Simulation summary

| crystal | symmetry | theory | TDDFT principal electron energy-loss peak position [eV] |
|---|---|---|---|
| MgMoN2 | P63/mmc | time-dependent LDA | 25.5 |
| LaPt2B | P6222 | time-dependent LDA | 29.5 |
| ReCoB | Pnma | time-dependent LDA | 29.1 |
| ZrRu2 | P63/mmc | time-dependent LDA | 22.8 |
| EuCl2 | Pnma | time-dependent LDA | 27.8 |
| BAsS4 | I-4 | time-dependent LDA | 20.5 |
| SrCaSn | Pnma | time-dependent LDA | 11.2 |
| MoRe2B2 | P4/mbm | time-dependent LDA | 27.6 |
| WBe2 | Fd-3m | time-dependent LDA | 22.9 |
| LiMoIr6 | P4/mmm | time-dependent r2SCAN | 30.4 |
| LiCl | P63/mmc | time-dependent LDA | 19.9 |
| Rh4Ir3P4 | P-6m2 | time-dependent LDA | 26.7 |